compound  space group  case  theory  remark  result
fcc Al(111) with 8.1 nm⁻² of C, randomly deposited and then annealed  -  mean of 2 realizations, slab cross-section 111 Å²  PBEsol + Boltzmann transport  the same calculation in r2SCAN missed its lab check  non-specularity 1 − p of electron scattering (0 if specular) 0.924; resistivity increase due to surface scattering times film thickness, per surface, for thick films 8.25 μΩ cm nm
Al2Cu  I4/mcm  boron trapped by the copper vacancy  r2SCAN  not checked against measurements  log10 of the vacancy concentration per host atom required to trap 50% of the B at 100 °C -9.7; log10 of the vacancy concentration per host atom required to trap 50% of the B at 400 °C -5.7; log10 of the vacancy concentration per host atom required to trap 50% of the B at 800 °C -3.8
amorphous SiO2 surface with an OH density of 4.1 nm⁻²  -  reaction [C4H10O2Si]H* + Ru(EtCp)2 → [C4H10O2Si]Ru(EtCp)* + EtCpH (Ru(EtCp)2 = bis(ethylcyclopentadienyl)ruthenium) at a full inhibitor layer of butyltrihydroxysilane (bound by Si(nBu)(OH)3 + H* → SiC4H11O2* + H2O; 2.8 per nm²), less one molecule per cell,, cell footprint 1.45 nm², gas pressure set to 10 Pa  transition-state theory on ωB97M-V//r2SCAN+rVV10  not checked against measurements; an unconfirmed saddle; one patch of a glass that a learned potential made; the slab has a lower form; with estimated vibrations  log10[k(250 °C)/s⁻¹] for the adsorbed precursor state reacting -11.7
Si-H cleavage reaction between F⁻(aq) and the Si(GeH3)F2-H cluster model of SiGe  -  associative pathway, 3 additional explicit waters, etchant concentration 1 mol/L  ωB97M-V/SMD//B3LYP-D4  this method missed its lab check  electronic energy of the fourth transition state relative to the separated reactants (Si-H breaks and 3 H transfers) 1.6 kJ/mol; relative electronic energy of the product complex (separated reactants set to zero) -152.9 kJ/mol
GaN (wurtzite), Ca content 16.7% and Si content 16.7% of cation sites  -  (0001) film, -2% biaxial strain, one Ga32Ca8Si8N48 SQS  LDA  not checked against measurements; functionals disagree widely  k_t² 0.8 %
H/Si(100)-(2×1) at 1 ML coverage (one H on each dimerized Si)  -  band of the scissor of CH2 bonded to two C (mixed with the antisymmetric deformation of CH3 bonded to C; one mode per cell) at the reacting site after the step Si-H* + Si(nPr)Cl3 → Si-Si(nPr)Cl2* + HCl, in-plane cell area of 1.2 nm²  rev-vdW-DF2  the product may have lower forms  vibrational frequency in the harmonic approximation 1427 cm⁻¹
Cl-doped Σ13 (510)[001] symmetric tilt grain boundary in bcc Mo  -  A = 0.76 nm² per solute  r2SCAN  only its sign was checked against measurements  Rice-Wang change in cleavage work per impurity atom (negative when embrittling), impurity left in place on cleavage -3.44 eV; change in work of separation per area, solute retained at the site exposed by cleavage -0.73 J m⁻²
F interstitial in amorphous Ga-Zn-O (Ga:Zn = 1:5)  -  mean over 5 sites with 3 Zn around the defect's anion, Fermi level at the conduction band minimum, against ½F2  HSE06  a learned potential made the glass; not checked against measurements  energy required to form the defect in charge state -1 -3.49 eV
zinc blende GaN with Ca on 8.33% of the cation sites and Ge on 8.33% of the cation sites  -  stress-free, one quasi-random Ga40Ca4Ge4N48 cell  r2SCAN+rVV10  not checked against measurements  a-axis lattice constant 4.543 Å
I atom loss from gaseous SiBrI3 to form SiBrI2  -  -  B2GP-PLYP-D3(BJ)//ωB97X-D3(BJ)  not checked against measurements  D_0 2.84 eV
ordered Hf0.5Zr0.5O2  Pc  (F(O) + W(Hf)) complex, atomically ordered alloy, global-minimum geometry for each charge state q  DD-r2SCAN  not checked against measurements  (0/-1) defect level above the top of the valence band 5.23 eV; rate of change with pressure of E_T − E_V for the (0/-1) level 10 meV/GPa; shift per unit pressure of the (0/-1) trap depth measured from the conduction band edge, E_C − E_T 3 meV/GPa
amorphous InGaZnO4 of low density (5.24 g/cm³)  -  In atom (bonded to 4 O; to 5 O without the defect; 2.44 Å from the defect) at an O vacancy holding one H (charge +1; as H on metal; the missing O was bonded to 1 In, 2 Ga and 1 Zn; nearest metals Ga at 2.0 Å, Ga at 2.0 Å, Zn at 2.1 Å, In at 2.4 Å and Zn at 3.7 Å)  HSE06 on r2SCAN geometries  such values missed their lab check, which had only other elements; a learned potential made the glass; the structure isn't a minimum in HSE06  C_Q(¹¹⁵In) -283 MHz
aqueous cleavage of the Si-O bond of SiH-O at a corner of the cage Si4O6, whose other corners bear H (a cluster model of hydrogen silsesquioxane) by HF  -  associative pathway, 3 additional explicit waters, etchant concentration 1 mol/L  ωB97M-V/SMD//B3LYP-D4  this method missed its lab check  electronic energy of the pre-reaction complex with respect to the separated reactants -18.9 kJ/mol; electronic energy of the first transition structure (Si–F formation accompanied by H transfer) measured from the reactants at infinite separation -13.4 kJ/mol; ΔE_el(separated reactants → intermediate adduct) -39.9 kJ/mol; electronic energy of TS2 (Si–O bond cleavage and 2 H transfers) relative to separated reactants -32.4 kJ/mol; relative electronic energy of the product complex (separated reactants set to zero) -99.9 kJ/mol
wz-AlN with Zr and compensating vacancies on 6.25% and 2.08% of the cation lattice sites, respectively  -  (0001) film, +3% biaxial strain, one Al44Zr3N48 SQS  r2SCAN+rVV10  this method missed its lab check  ε∞ (E ⊥ c) 4.53; extraordinary component of the high-frequency dielectric tensor, E ∥ c 4.72
Os2Lu  P6_3/mmc  r2SCAN-optimized geometry  LAK + Boltzmann transport with a constant relaxation time  the same calculation in r2SCAN missed its lab check on Hall coefficients for a constant mean free path; a component's sign depends on the scattering that is assumed; so anisotropic that a polycrystal's value can lie far from the mean  ordinary low-field Hall coefficient R_H for B ∥ a at 295 K (negative for electrons) 0.834 ×10⁻¹⁰ m³/C; low-field ordinary Hall coefficient R_H at 295 K for B ∥ c 0.592 ×10⁻¹⁰ m³/C; direction-averaged initial slope dρ_H/dB of the ordinary Hall resistivity at 295 K (negative if electron-like) 0.753 ×10⁻¹⁰ m³/C
As_Se in free-standing monolayer InSe  -  -  r2SCAN+rVV10  -  most stable charge state for E_F at midgap -1 e
amorphous InGaZnO_x (In/Ga/Zn molar ratio 2/1/1)  -  O atom (neighbours In at 2.17 Å (which has 5 O), In at 2.22 Å (6 O), In at 2.27 Å (6 O), In at 2.28 Å (6 O); 4.55 Å from the defect) at an O vacancy holding one H (charge 0; as H on metal; the missing O was bonded to 1 In, 1 Ga and 1 Zn; nearest metals Zn at 2.0 Å, Ga at 2.2 Å, In at 2.2 Å, Ga at 3.0 Å and Zn at 3.5 Å)  HSE06 on r2SCAN geometries  a learned potential made the glass; the structure isn't a minimum in HSE06; it may ionize in a larger cell; this form is never the stable one in HSE06  s-projected atomic spin population (PAW sphere) 0.004 electrons; atomic p spin population (PAW sphere) 0.029 electrons
bare W(110)  -  reaction SiMe2(nBu)(NMe2) → C8H20NSi* + H* (by C-H scission; SiMe2(nBu)(NMe2) = butyl(dimethylamino)dimethylsilane), 1.13 nm² cell  optB88-vdW//r2SCAN+rVV10  r2SCAN+rVV10 missed its lab check on barriers; crowded by its periodic images  barrier height measured from the adsorbed state 0.41 eV; ΔE_TS (vs. separated reactants) -1.08 eV
Cu_5 cluster on the clean wurtzite ZnO(10-10) surface  -  most stable cluster geometry obtained, surface reaction not included  PBEsol  the same calculation in r2SCAN+rVV10 missed its lab check  average adatom–adatom binding energy per atom of the cluster, isolated-adatom reference (positive = attractive) 0.99 eV; dissociation energy for loss of one atom as an isolated adatom 1.30 eV; energy per atom relative to the bulk metal 1.16 eV; average binding energy per atom of the supported cluster, free-atom reference (positive = bound) 2.91 eV; dissociation energy into adsorbed 3-atom and 2-atom clusters 1.19 eV
the aqueous cleavage of the Si-Si bond of Si(OH)-Si at a corner of a ten-atom cage cut from silicon and capped with H, as on a (111) face (a cluster model of silicon) by HF  -  3 further explicit waters, etchant at 1 mol/L, associative path  PBE0-D3(BJ)/SMD//B3LYP-D4  this method missed its lab check; rough, as its top isn't a saddle  largest free energy barrier at 25 °C measured from the reactants or any preceding minimum 92.7 kJ/mol; log10 of the Eyring rate constant per bond (s⁻¹) at 25 °C and 1 M etchant -3.5
InAs (F-43m) with Cd on 3.7% of the In sites (6.6×10²⁰ cm⁻³)  -  periodic array of neutral dopants, at the undoped r2SCAN+rVV10 lattice  r2SCAN  not checked against measurements  mean stress-free linear lattice strain -0.037 %; linear lattice dilation per unit dopant density -0.56 Å³; calculated strain-induced band-gap shift (dopant lattice strain only) 0.006 eV
gaseous CF3CFICF2  -  -  ωB97M-V//ωB97X-D3(BJ)  not checked against measurements  adiabatic EA with the anion optimized to a complex of weakly interacting fragments 3.60 eV
the gas-phase ion-pair formation e⁻ + GaMe(CF3) → Ga(CF3)⁺ + CH3⁻ + e⁻  -  -  ωB97M-V//ωB97X-D3(BJ)  not checked against measurements  thermodynamic energy threshold E_thr at 0 K 9.75 eV
β-Si3N4  P6_3/m  Pd(Si) defect, M_tot = 1 μ_B at q = +1, M_tot = 2 μ_B at q = 0  DD-r2SCAN  the spin is unsure; such values missed their lab check  Franck–Condon shift d_FC in charge state +1, from the geometry of charge state 0 0.55 eV; dimensionless Huang–Rhys coupling constant S for the defect relaxing in charge state +1 from its charge 0 geometry 11; energy of the effective phonon mode at charge +1, 1D configuration coordinate for the +1/0 transition 36 meV; Franck–Condon shift d_FC in charge state 0, from the geometry of charge state +1 0.60 eV; dimensionless Huang–Rhys coupling constant S for the defect relaxing in charge state 0 from its charge +1 geometry 12; energy of the effective phonon mode at charge 0, 1D configuration coordinate for the +1/0 transition 38 meV
gaseous gallium trifluoride (GaF3)  -  Ga atom (bonded to 3 F), free molecule  r2SCAN ΔSCF on r2SCAN+rVV10 geometries  its lab check passed, but lacked some of these elements; its calibration, in a metal, may not carry over  binding energy E_b of the gallium 2p3/2 level with respect to the vacuum level on a scale anchored to one measured peak 1127.11 eV
wurtzite GaN with Mg on 4.17% of the cation sites and Ta on 2.08% of the cation sites  -  stress-free, one quasi-random Ga45Mg2TaN48 cell  HSE06  this method missed its lab check  calculated bandgap (counting any defect levels) 3.2 eV
Σ17[001](530) symmetric tilt GB in BCC Fe  -  -  RPBE  the same calculation in r2SCAN missed its lab check  γ_GB 1.478 J m⁻²
gas-phase EI fragmentation CHF=CF + e⁻ → [CHFC]⁺ + F + 2e⁻  -  parent molecule: 1,2-difluorovinyl radical  ωB97M-V//ωB97X-D3(BJ)  not checked against measurements  thermodynamic energy threshold E_thr at 0 K 15.21 eV
amorphous Si40C44H60 (SiC:H, [H] = 42 at.%)  -  reaction Si-CH3 + HCl → Si-Cl + CH4 of one molecule with one Si-CH3 bond, at one 1.89 Å bond picked as typical, with the attacked Si bonded to 3 C and 1 Si, and the leaving C to 3 H and 1 Si at angles of 107°, 107° and 119° to the bond  PBE0-D3(BJ) on r2SCAN+rVV10 geometries  not checked against measurements; the glass is a bond-switching model  ΔE(free molecule + empty glass → pre-reaction complex) -0.53 eV
O interstitial in 1:1:2 (In:Ga:Zn) amorphous In-Ga-Zn oxide  -  charge -1, with O bonded to Ga at 1.90 Å, Zn at 2.07 Å, Ga at 2.14 Å, In at 2.48 Å  r2SCAN  a learned potential made the glass; a lower form of another sort isn't counted  net atomic charge of that O from Bader analysis -1.10 e
amorphous HfO2 surface with an OH density of 6.7 nm⁻²  -  reaction [C2H5O]* + MoCl5 → Cl* + [C2H5O]MoCl4 at a full inhibitor layer of ethanol (bound by EtOH + OH* → C2H5O* + H2O; 5.9 per nm²), less one molecule per cell,, cell footprint 1.19 nm², gas pressure set to 10 Pa  transition-state theory on HSE06-D3(BJ)//r2SCAN+rVV10  not checked against measurements; a structure isn't fully relaxed; from a constrained structure, not a true saddle; in the adsorbed product the ligand only bridges to the surface; its electronic state is in doubt; one patch of a glass that a learned potential made; the separated products may be too high; the top may be a constrained point on the way into the layer; with estimated vibrations  log₁₀ of the net reaction rate per surface site (s⁻¹) at 250 °C, side reactions ignored -0.1; log₁₀ of the net reaction rate per surface site (s⁻¹) at 400 °C, side reactions ignored -0.6; log₁₀ of the net reaction rate per surface site (s⁻¹) at 550 °C, side reactions ignored -0.8
H-terminated Si(001)-(2×1) with one subsurface As atom directly below the reaction site  -  reaction H* + H* → H2(g) (recombinative desorption) at neighbouring atoms of two dimers in one row (Si-H and Si-H), A = 2.36 nm² per surface cell  RPBE//r2SCAN+rVV10  r2SCAN+rVV10 missed its lab check on barriers  forward activation energy 1.49 eV; E_a,rev (from adsorbed products) 0.43 eV